Formula	Space group	System	Functional	Remark	Result
C replacing Ga near the interface of Si3N4 on the polar GaN surfaces	-	interface 1 (Si3N4 on Ga-polar GaN(0001)), 3.7 Å into the GaN	HISS	one site in one model; shallow levels aren't counted	stable charge with the Fermi level at the VBM of GaN 2 e; stable charge with the Fermi level at the CBM of GaN 0.00 e
indium zinc oxide (amorphous, 2 In per 1 Zn)	-	In atom (bonded to 6 O at 2.12 to 2.27 Å), quenched, defect-free, sample ID 5	r²SCAN	such values missed their lab check, which had only other elements; a learned potential made the glass	quadrupole coupling C_Q of ¹¹⁵In -147 MHz; field-gradient asymmetry η 0.83
cubic ruthenium monosilicide (RuSi)	Pm-3m	self-supporting film (orientation (110), thickness 1.44 nm), 7-layer slab	r²SCAN	not checked against measurements	excess energy over the bulk crystal (0 K) 0.180 eV/atom; excess energy per nominal surface area (0 K) 1.68 J/m²
a-In–Ga–Zn–O with cation ratio In:Ga:Zn = 2:3:1	-	O atom (bonded to 1 In and 2 Ga; to 2 In and 1 Ga without the defect; 3.29 Å from the defect) at an O vacancy holding two H (charge +2; as one H on metal and a hydroxyl; the missing O was bonded to 2 In and 2 Ga; nearest metals Ga at 1.9 Å, Ga at 2.4 Å, In at 2.5 Å, In at 3.0 Å and In at 3.4 Å)	r²SCAN	not checked against measurements; a learned potential made the glass; without the cell's charged background, about 0.2 eV higher per unit of positive charge; with the core hole its sign may differ	initial-state O 1s binding-energy shift (relative to its element's mean in the defect-free film) 0.01 eV; initial-state O 1s binding-energy shift (relative to the same atom without the defect) 0.39 eV
β-Si3N4(0001) with 6.0 NH2 and 6.0 NH per nm²	-	band of the antisymmetric N-C stretch of CH3 bonded to N (2 modes per cell) at the reacting site after the step N-H* + Hf(NMe2)4 → N-Hf(NMe2)3* + HNMe2, 1.5 nm² cell	GGA-PBEsol	not checked against measurements; the product may have lower forms; rough, from few k-points	infrared intensity (per cell, summed over both in-plane directions) 77 km/mol
Si–Cl bond rupture by F⁻(aq) in the post-halogen-etch silicon model cluster Si(SiH3)3–Cl	-	+1 explicit H2O, [etchant] = 1 M, associative route	ωB97M-V/C-PCM//B3LYP-D4	this method missed its lab check; the change with temperature is unreliable; rough, as its top isn't a saddle; with so few waters the barrier may be far off	log10 of the Eyring rate per bond in s⁻¹ (80 °C, 1 mol/L of etchant) 7.8
CH2CHCH2-precovered (6.3 nm⁻²), Si-terminated CoSi2(111) with adsorbed SiH2I2	-	surface cell area 1.12 nm²	rev-vdW-DF2	the surface itself rearranges; the search may have missed a lower arrangement of the layer	net Bader charge on the adsorbate 0.03 e; work function change on adsorption 0.12 eV; highest harmonic wavenumber of the adsorbate 2240 cm-1
Ca at the Σ7 (321)[-111] symmetric tilt grain boundary in bcc Mo	-	most stable site, one solute atom per 0.93 nm²	r²SCAN	-	shortest Ca-Mo distance from the solute 2.84 Å; Bader charge of the Ca solute 1.18 e; Voronoi volume of the Ca solute 20.4 Å³
(-111) surface of monoclinic HfO2, originally clean, then dosed with 0.8 HBr per nm²	-	recoil ejection of H from the surface, H atom 0.39 Å below the topmost atom, with 1 H-O bond to the surface, recoil along the outward surface normal, 1.31 nm² cell, 0 K	RPBE on r2SCAN geometries	not checked against measurements	frozen-atom removal energy (to take neutral H far away with every atom frozen) 4.86 eV
alpha-bismuth telluride	-	substitutional P on the Te site (P_Te), Wyckoff site 6c, coordinated by 3 Bi and 2 Te at an average distance of 3.36 Å, under the growth conditions most favorable for the defect, Δμ_P = 0 eV and Δμ_Te = -0.45 eV relative to the elements	r2SCAN+rVV10 with HSE06 band edges	not checked against measurements	formation energy with Fermi level at valence band top (charge +1) 1.30 eV; formation energy with Fermi level at valence band top (charge -1) 1.10 eV; formation energy with Fermi level in mid gap 0.68 eV
gallium zinc oxide (amorphous, 1 Ga per 1 Zn)	-	Ga atom (bonded to 4 O; 3.75 Å from the defect) at interstitial H (charge -1; as H on metal; nearest metals Zn at 1.6 Å, Zn at 2.2 Å, Zn at 2.4 Å, Zn at 2.8 Å and Ga at 2.8 Å)	HSE06 on r2SCAN geometries	such values missed their lab check; a learned potential made the glass; usually not the lowest form at this charge; includes a lasting rearrangement of the glass	quadrupole coupling C_Q of ⁷¹Ga -36.8 MHz
SiH2Cl2 adsorbed on bare WC(0001), ending in W	-	coverage 1.14 per nm², intact	vdW-DF2	the same calculation in r2SCAN+rVV10 missed its lab check; at best metastable, as a reacted form is lower in r2SCAN+rVV10	adsorption energy (negative if bound) -1.64 eV
indium gallium oxide (amorphous, 1 In per 2 Ga)	-	In atom (bonded to 6 O at 2.02 to 2.43 Å), quenched, defect-free, sample ID 3	r²SCAN	such values missed their lab check, which had only other elements; a learned potential made the glass	quadrupole coupling C_Q of ¹¹⁵In -228 MHz; field-gradient asymmetry η 0.62
vapor-phase reaction of the amidinate Rh(Me-amd)(CO) with HI yielding RhH(Me-amd)I(CO)	-	Me-amd: N,N'-dimethylacetamidinate	PBE0-D3(BJ)//ωB97X-D3(BJ)	the same calculation in ωB97M-V missed its lab check on transition metals' reaction enthalpies	reaction enthalpy at 298 K -181.8 kJ/mol
antipolar orthorhombic (Pbca) ZrO2 with Ca on 6.25% of the cation sites and Ta on 12.5% of the cation sites	-	stress-free, one quasi-random Zr26Ta4Ca2O64 cell	r2SCAN+rVV10	-	volume per cation site 33.56 Å³
a-In–Ga–Zn–O with cation ratio In:Ga:Zn = 1:3:6	-	In atom (bonded to 5 O and 1 H; to 6 O without the defect; 2.30 Å from the defect) at an O vacancy holding one H (charge +1; as H on metal; the missing O was bonded to 3 In and 1 Zn; nearest metals In at 2.2 Å, In at 2.5 Å, Zn at 2.5 Å, In at 2.5 Å and In at 3.0 Å)	r²SCAN	not checked against measurements; a learned potential made the glass; without the cell's charged background, about 0.2 eV higher per unit of positive charge; with the core hole its sign may differ	initial-state In 1s binding-energy shift (relative to its element's mean in the defect-free film) 0.21 eV; initial-state In 1s binding-energy shift (relative to the same atom without the defect) 0.19 eV